Calculated properties

r²SCAN+rVV10 run on Mg-doped rock-salt SrO (2 Mg replacing Sr in 16 formula units), stress-free SQS, one configuration, sp. gr. Cm, pseudocubic c ≥ b ≥ a (remark: not checked against measurements; includes local shifts around the defects) finished: avg. Sr polar shift ∥ a = 0.015 Å, b component of the average Sr polar displacement = 0.036 Å, mean Sr polar displacement along the c axis = 0.036 Å, ionic polarization calculated from formal charges = 9.6 μC cm⁻²
r²SCAN ΔSCF run on amorphous HfO2 between Ti3AlC(001) electrodes, added O atom (bonded to 1 Al at 1.85 Å, 1 Hf at 2.02 Å and 2 Ti at 2.22 to 2.36 Å; 1.2 Å outside the electrode's outer plane) at interstitial O (1.2 Å outside the electrode's outer plane) in a stack (remark: atoms' shifts narrowly missed their lab check; one small model of the interface; includes a wider rearrangement of the stack; the stack's own moments are left out; the shift's zero is unsure by a few tenths of an eV) finished: O 1s CLS vs. the mean BE 3–5.5 Å from the metal in defect-free a-HfO₂ = -0.44 eV
r²SCAN+rVV10 run on Zn_6 cluster on an h-BN monolayer, energetically best arrangement flat on the substrate finished: d_min(Zn-Zn) in the cluster = 2.57 Å, d_min(B_surf) = 3.21 Å, Σq_Bader over the cluster atoms = 0.09 e, μ_spin(cluster), Hirshfeld = 0.0 μB, E_adh (vs. isolated cluster at its as-adsorbed geometry, positive if bound) = 0.96 eV
hybrid DFT (HSE06) run on Ga_As near the interface of Al₂O₃-capped, cation-terminated In₀.₅Ga₀.₅As(001), In₀.₅Ga₀.₅As side of interface 2 between the lower cation-terminated In₀.₅Ga₀.₅As(001) surface and Al₂O₃, depth 4.7 Å, site bonded to 2 Ga and 2 In (remark: one site in one model; one charge is only metastable; this method missed its lab check) finished: vertical charge transition level above the In₀.₅Ga₀.₅As VBM (charge -1 → -2) = 0.97 eV, energy gained by relaxing the defect in charge state -2 from the geometry of charge state -1 = 0.25 eV, vertical charge transition level above the In₀.₅Ga₀.₅As VBM (charge -2 → -1) = 0.49 eV, energy gained by relaxing the defect in charge state -1 from the geometry of charge state -2 = 0.23 eV, configuration-coordinate difference ΔQ between the -1 and -2 charge states = 3.0 amu^½ Å
PBEsol on HSE06 geometries run on monoclinic HfO₂, Si–W defect pair (Si_Hf–W_Hf), charge +1, spin 1/2, about C1 symmetry, nucleus: Hf with 7 O at 2.07 to 2.24 Å, 3.47 Å from the atom with the most spin (remark: hardly checked against measurements for such a metal; the isotropic part lacks core polarization) finished: isotropic hyperfine coupling constant of ¹⁷⁷Hf = 8.26 MHz, ¹⁷⁷Hf anisotropic hyperfine parameter b (A∥ = a + 2b) = 0.56 MHz
HSE06 on r²SCAN geometries run on amorphous Ga-Zn-O with Ga:Zn = 5:1, Ga atom (neighbours O at 1.82, 1.84, 1.87 and 1.93 Å; nearest metal Ga at 3.03 Å; 3.8 Å from the defect) at an O vacancy holding one H (charge 0; as H on metal; the missing O was bonded to 3 Ga; nearest metals Ga at 1.8 Å, Ga at 1.9 Å, Ga at 2.5 Å, Ga at 3.0 Å and Zn at 3.0 Å) (remark: a learned potential made the glass; this form is never the stable one in HSE06) finished: integrated s spin density within the atom's PAW sphere = -0.002 electrons, p-projected spin density integrated over the atomic PAW sphere = -0.001 electrons, d spin density integrated over the atom's PAW sphere = 0.001 electrons
CCSD(T)//ωB97X-D3(BJ) run on gaseous LaCl3(OMe2), name: trichloro(dimethyl ether)lanthanum (remark: not checked against measurements) finished: ionization energy without geometry relaxation = 10.78 eV, adiabatic ionization potential = 9.68 eV, adiabatic electron affinity (AEA) = 0.68 eV, negative-ion vertical detachment energy = 1.24 eV
rev-vdW-DF2//r²SCAN+rVV10 run on I-covered Si(111) at 10.4 I atoms/nm², starting from the clean (2×2) reconstruction with adatoms and rest atoms, reaction 1/2 I2(g) → I(surface), 1.53 nm² supercell (remark: r2SCAN+rVV10 missed its lab check on metals; a rebuilt layer, which a real surface needn't reach) finished: ΔEr averaged over coverage from 0 to this value = -1.19 eV, incremental reaction energy, averaged from 7.8 per nm² up to this coverage = -0.08 eV
DFT (r2SCAN) run on an O vacancy with added N near the interface of amorphous HfO2 on amorphous InGaZn4O7, 6.7 Å into the amorphous InGaZn4O7 from interface 1 (remark: one site in one model; a lower structure may be missing; the defect moves or rebonds away from this site; includes a wider rearrangement of the stack; not checked against measurements) finished: E_bind of N (isolated-atom reference, positive = stable against loss of the atom), same charge +2 with and without the atom = 1.58 eV, N binding energy with EF at midgap of a-InGaZn₄O₇ (free-atom reference, positive = bound) = 1.58 eV
r²SCAN+rVV10//rev-vdW-DF2 run on NO* on dmpd-precovered Ru(0001) (1.3 dmpd/nm²), 1.59 nm² cell, dmpd: 2,4-dimethylpentadienyl (remark: the same calculation in rev-vdW-DF2 missed its lab check on clean surfaces; the clean surface's cell may differ in width) finished: shift in adsorption energy vs. the clean surface (positive if weaker) = -0.15 eV
hybrid DFT (HSE06) run on O vacancy defect near the interface of an amorphous Al₂O₃ film with a β-Ga₂O₃(2̄01) substrate, distance to interface 1 = 1.4 Å, in a-Al₂O₃, Al coordination number 3 (remark: one site in one model; a lower structure may be missing; this method missed its lab check; includes rebonding) finished: configuration-coordinate difference ΔQ between the +2 and 0 charge states = 10.8 amu^½ Å
LC-ωPBE-D3(BJ)/SMD//B3LYP-D4 run on cleavage of the Si–O bond in the Zr silicate model cluster Si(OH)₃-OZr(OH)₃ by aqueous H₃PO₄, 3 extra explicit H2O, [etchant] = 1 M, associative pathway (remark: this method missed its lab check; includes the metal's uptake of water; the metal may hold too few waters; forms with a further bridge, which can be much lower, were left out) finished: Gibbs free energy change from the separated reactants to the product complex at 25 °C = -34.3 kJ/mol
ωB97M-V/SMD//B3LYP-D4 run on the second intermediate in the aqueous oxidation of the Si-Ge bond of SiH2(OH)-GeH3 (a cluster model of SiGe) by H2O2 with F⁻, 3 further explicit waters, etchant at 1 mol/L, its parts already together, multistep oxidation; at this point: adduct finished: Si-Ge Wiberg bond order (bond to the leaving group) = 0.95, IAO-derived charge of the silicon center = 0.88 e, IAO charge q(Ge) of the leaving atom = 0.17 e
PBEsol ΔSCF on r²SCAN geometries run on TiN(111)/orthorhombic Hf₀.₅Zr₀.₅O₂/TiN(111) stack with 5.6 additional O atoms per nm², O atom (bonded to 2 Ti at 2.02 Å and 2 Zr at 2.08 to 2.80 Å; 2.3 Å from the defect's centre; 1.4 Å outside the electrode's outer plane that the polarization points away from) at interstitial F (2.1 Å into the orthorhombic Hf0.5Zr0.5O2 from the electrode's outer plane that the polarization points away from) in a stack (remark: atoms' shifts narrowly missed their lab check; one small model of the interface; the oxide has a head-to-head domain wall) finished: XPS binding-energy shift of O 1s from the same atom's defect-free value = -0.66 eV, initial-state O 1s binding energy shift relative to the same atom in the defect-free structure = -0.60 eV, final-state term of ΔEB(O 1s) relative to the same atom in the defect-free model = -0.06 eV
HSE06-D3(BJ)//r²SCAN+rVV10 with a CCSD(T) cluster correction run on α-quartz SiO₂(0001) at an F density of 9.7 per nm², etch step (*O)SiF3 + Cl(g) → *O• + SiClF3(g) (Cl• breaking the last Si-O back bond, from the Si side; once the site has reacted with 1 HF), 1.44 nm² supercell (remark: this method missed its lab check on barriers; semilocal DFT tends to lower or remove radicals' barriers; without the halogen atom's spin-orbit coupling) finished: energy of the TS referenced to the separated reactants = 1.92 eV
PBEsol on rescaled RPBE geometries run on Co [No. 194], vacancy-trapped sulfur, 1 bar S₂ atmosphere, ferromagnetic host with equilibrium vacancy content, ignoring any compound formation (remark: not checked against measurements; beyond the dilute limit, so only a formal value) finished: log10 of the sulfur solubility (atoms per host atom) at 100 °C = 4.0, log10 of the sulfur solubility (atoms per host atom) at 400 °C = 0.8, log10 of the sulfur solubility (atoms per host atom) at 800 °C = -0.6
HSE06 on r²SCAN geometries run on a-InGaZnO₄ (cooling rate 3 K/ps), Ga atom (bonded to 4 O; 2.32 Å from the defect) at an O vacancy holding two H (charge 0; as two H on metals; the missing O was bonded to 2 In and 2 Zn; nearest metals In at 2.0 Å, Zn at 2.0 Å, Zn at 2.2 Å, In at 2.7 Å and Ga at 3.3 Å) (remark: such values missed their lab check; a learned potential made the glass) finished: ⁷¹Ga C_Q = -14.3 MHz
B3LYP-D4/C-PCM run on the intermediate in the aqueous oxidation of the Ge-Si bond of GeH(SiH3)2-SiH3 (a cluster model of SiGe) by H2O2 with NH3, 3 further explicit waters, etchant at 1 mol/L, its parts already together, multistep oxidation; at this point: with the bond whole finished: internuclear distance of the scissile Ge–Si bond to the leaving group = 2.403 Å
HSE06 on r²SCAN geometries run on an extra Mg atom in amorphous SrTiO3, charge +2, mean over cells (remark: not checked against measurements; a learned potential made the glass) finished: effective migration barrier over 10 Å, measured from the lowest site = 2.11 eV
DFT-LDA run on polar o-phase HfO₂ (Pca21, No. 29) with S at an anion-site fraction of 1.56%, shift-across path via Pbcm (O crosses the cation planes), homogeneous reversal, Hf₃₂O₆₃S cell, zero stress (remark: the same calculation in r2SCAN+rVV10 missed its lab check; real films switch at far lower fields) finished: intrinsic coercive field from max. dE/dP along the path, forward switching = 17.0 MV/cm, intrinsic Ec from the steepest slope of the path (backward) = 16.9 MV/cm
rev-vdW-DF2 run on atomic H adsorbed on Si-terminated tetragonal WSi2(112) precovered with 16.9 F per nm², 1.24 nm² cell (remark: the surface itself rearranges; the layer rearranges into a lower form than its reference; the layer has a lower arrangement that the search missed; may include a further rebuilding of the surface) finished: d(H_ads–W_surf), shortest = 1.74 Å
r²SCAN-D4//ωB97X-D3(BJ) run on gas-phase protonolysis of the hfac ligand of Ir(hfac)(CO)₂ by N₂H₄, forming Ir(NH₂NH)(CO)₂ and Hhfac, Hhfac: hexafluoroacetylacetone (enol), hfac: hexafluoroacetylacetonate (remark: the same calculation in ωB97M-V missed its lab check on transition metals' reaction enthalpies) finished: 298 K reaction enthalpy = 73.3 kJ/mol
DLPNO-CCSD(T)/CBS//B3LYP-D4 plus ωB97M-V/SMD solvation with no outer waters run on association equilibrium [MoO₄]²⁻ + C₆H₆O ⇄ [MoO₃(C₆H₅O)(OH)]²⁻ in aqueous medium, ligand, in any protonation state: phenolate (remark: not checked against measurements, and ωB97M-V/SMD's mean absolute error on binding constants is 9.3 log units) finished: decadic logarithm of Keq at 25 °C = -6.3
PBEsol on HSE06 geometries run on GaN, Ca–F defect pair (Ca_Ga–F_N), 0 charge state, S = 1/2, symmetry close to C1 (remark: this charge is never the stable one) finished: total spin population on the Ca atoms = 0.07 electrons, total spin population on the F atoms = 0.10 electrons, total spin population on the Ga atoms = 0.46 electrons, total spin population on the N atoms = 0.37 electrons